Simulation summary

Q: What does DFT (LDA) give for tetragonal (P42/nmc) HfO2 with N on 3.12% of the anion sites and H on 3.12% of the anion sites (stress-free, Hf32O60N2H2 cell) (remark: not checked against measurements)?
A: The mean optical permittivity is 5.39.

Q: What does DFT (LDA) give for HfO2 in the tetragonal P42/nmc structure with Tb replacing 6.25% of the cations, charge-balanced by vacancies on 1.56% of the O sites (σ = 0, single SQS configuration, Hf30Tb2O63) (remark: not checked against measurements)?
A: The mean optical permittivity is 5.17.